{"compound": "Si3N4-on-silicon system with (111) substrate orientation", "system": "N atom (bonded to 3 Si at 1.74 to 1.82 Å; 3.4 Å from the defect's centre; 0.7 Å into the amorphous Si3N4 from the interface) at an N vacancy (charge -1; 1.2 Å into the amorphous Si3N4 from the interface) in a stack", "method": "r2SCAN ΔSCF on HSE06 geometries", "remark": "atoms' shifts narrowly missed their lab check; one small model of the interface", "core-level N 1s binding-energy shift (relative to the mean line inside the amorphous Si3N4 without the defect) [eV]": -1.01}
{"compound": "clean AlN(10-10) surface", "system": "N atom (in C2H6N; bonded to 2 C, and to 2 Al of the surface) of reacted Ta(NMe2)5 (split into C8H24N4Ta (on Al and N) and C2H6N (on Al)), surface coverage 0.59 nm⁻²", "method": "PBEsol ΔSCF on r2SCAN+rVV10 geometries", "remark": "not checked against measurements; other products may be lower", "core-level N 1s binding-energy shift (relative to N bonded to 2 C and Ta in gaseous Ta(NMe2)5, a mean over 5 such atoms) [eV]": 0.19}
{"compound": "uncovered (111) face of copper", "system": "N atom (in NH; bonded to H, and to 3 Cu of the surface) of the adsorbed product of the step NH2* → NH* + H* (earlier: NH2 is adsorbed alone), surface coverage 1.14 nm⁻²", "method": "r2SCAN ΔSCF on r2SCAN+rVV10 geometries", "remark": "not checked against measurements; the product may have lower forms", "core-level N 1s binding-energy shift (relative to N bonded to 3 H in gaseous NH3, after adding the adsorbate-free surface's work function) [eV]": -4.36, "initial-state part of the N 1s shift (relative to N bonded to 3 H in gaseous NH3, after adding the adsorbate-free surface's work function) [eV]": 1.21, "final-state (screening) part of the N 1s shift (relative to N bonded to 3 H in gaseous NH3, after adding the adsorbate-free surface's work function) [eV]": -5.57}
{"compound": "pseudomorphic Al0.25Ga0.75N on GaN(0001)", "system": "N atom (bonded to 1 Al at 1.90 Å and 3 Ga at 1.95 to 2.00 Å; 3.1 Å from the defect's centre; 6.1 Å into the Al0.25Ga0.75N from the interface at the Ga face (0001) of GaN) at an N vacancy (charge 0; spin moment 1 μB; 6.1 Å into the Al0.25Ga0.75N from the interface at the Ga face (0001) of GaN) in a stack", "method": "HSE06 ΔSCF", "remark": "atoms' shifts narrowly missed their lab check; one small model of the interface; the alloy is an ordered stand-in; the mean of any spin-split line; includes this model's interface dipole", "core-level N 1s binding-energy shift (relative to the mean line inside the GaN without the defect) [eV]": -0.11}
{"compound": "SiO2 on the Si3N4 substrate", "system": "N atom (bonded to 2 Si at 1.66 to 1.70 Å and 1 As at 2.04 Å; bonded to the added As; 1.8 Å into the amorphous Si3N4 from the interface) at a Si dangling bond (backed by two N and one O) with As in place of the Si (charge 0; 0.4 Å into the amorphous Si3N4 from the interface) in a stack", "method": "PBEsol ΔSCF on HSE06 geometries", "remark": "atoms' shifts narrowly missed their lab check; one small model of the interface", "core-level N 1s binding-energy shift (relative to the mean line inside the amorphous Si3N4 without the defect) [eV]": -0.14, "initial-state part of the N 1s shift (relative to the mean line inside the amorphous Si3N4 without the defect) [eV]": 0.07, "final-state (screening) part of the N 1s shift (relative to the mean line inside the amorphous Si3N4 without the defect) [eV]": -0.21}
{"compound": "wurtzite gallium(III) nitride", "system": "vacancy–Sc defect pair (V_Ga–Sc_Ga), charge -3, atom: N with 2 Ga at 1.84 Å and 1 Sc at 1.93 Å, 1.9 Å from the defect", "method": "PBEsol ΔSCF on r2SCAN geometries", "remark": "such values missed their lab check", "core-level N 1s binding-energy shift (relative to the perfect crystal) [eV]": -2.82}